Computed values

compound & space group & case & method & average lattice thermal conductivity at 300 K from the Boltzmann transport equation (HSE06, mass of one element changed) [W m⁻¹ K⁻¹] & lattice thermal conductivity along the most conductive direction at 300 K from the Boltzmann transport equation (HSE06, atomic mass of one element changed) [W m⁻¹ K⁻¹] & HSE06 Boltzmann-transport lattice thermal conductivity κ$_{l}$ along the poorest-conducting direction at 300 K after mass substitution on one element [W m⁻¹ K⁻¹] & ratio of maximum to minimum directional lattice thermal conductivity at 300 K from the Boltzmann transport equation with HSE06 and a modified atomic mass for one element & average κ$_{L}$ without isotope scattering at 300 K (HSE06 BTE, one element's mass modified) [W m⁻¹ K⁻¹] & average fractional linewidth Γ/ω at T = 300 K from the HSE06 phonon BTE with a fictitious mass for one atomic species [%] \\
\hline
HgAl2SnP4 & I-4 & temperature: 300, grain: 50, mass of: Al, mass: 69.7 & Boltzmann equation in the hybrid HSE06, with Al's mass set to 69.7 & 12.31 & 12.84 & 11.24 & 1.14 & 12.77 & 0.46 \\